[HSE06-D3//r2SCAN+rVV10] HfBr4 adsorbed on α-cristobalite SiO2(101) with 4.9 × 10¹⁴ single silanols per cm², molecular adsorption, coverage 0.61 nm⁻² (remark: the same calculation in r2SCAN+rVV10 missed its lab check): electronic adsorption energy ΔE_ads, exothermic negative = -1.22 eV
[transition-state theory on rev-vdW-DF2//r2SCAN+rVV10] InGaZnO4 (amorphous, OH coverage 6.9 nm⁻²), reaction O-H* + SiCl4 → O-SiCl3* + HCl (first ligand exchange), simulation cell of area 1.16 nm² (remark: r2SCAN+rVV10 missed its lab check on barriers; a higher saddle may lie on the way; one patch of a glass that a learned potential made): base-10 logarithm of the forward reaction rate (s⁻¹ per vacant site) for the gaseous reactant at 1 Torr and 400 °C = 4.3, log10 of the rate constant (s⁻¹) for reaction from the adsorbed state at 100 °C = 9.1, log10 of the rate constant (s⁻¹) for reaction from the adsorbed state at 200 °C = 10.1, log10 of the rate constant (s⁻¹) for reaction from the adsorbed state at 300 °C = 10.8, log10 of the rate constant (s⁻¹) for reaction from the adsorbed state at 400 °C = 11.2
[PBEsol ΔSCF on r2SCAN+rVV10 geometries] adsorbate-free Si(100) with buckled Si-Si dimers in a p(2×2) arrangement, O atom (in C5MoO5; bonded to C; O-C 1.15 Å; one of 3 alike) of reacted Mo(CO)6 (split into C5MoO5 (on Si) and CO (on Si)), surface concentration Γ = 0.85 nm⁻² (remark: not checked against measurements; other products may be lower): core-level O 1s binding-energy shift (relative to O bonded to C in gaseous hexacarbonylmolybdenum) = -1.56 eV
[HSE06 on r2SCAN+rVV10 geometries] orthorhombic Pca2₁ HfO2, +2% biaxial strain in the (101) plane of the film (remark: not checked against measurements): theoretical band gap Eg = 6.07 eV
[RPBE ΔSCF on r2SCAN+rVV10 geometries] Ru(0001)-p(2×2)-O (θ = 1/4, hcp sites), surface Ru atom (bonded to 9 Ru, and to Cl of the adsorbate; 1.2 Å below the adsorbate-free surface's top heavy atom; one of 3 alike) beside intact adsorbed TiCl4, surface concentration Γ = 0.99 nm⁻² (remark: its lab check passed, but had no case like this; partly dissociated, with a bond stretched by over 18%; at best metastable, as a reacted form is lower; a bond of the surface opens): Ru 3d5/2 BE (vs. EF, one-point calibration to experiment) = 279.75 eV, Ru 3d5/2 CLS relative to the substrate component = -0.24 eV
[HSE] α-Al2O3 in R-3c, #167, Si replacing O: emission FWHM at 300 K for hole capture in charge state +3 = 0.85 eV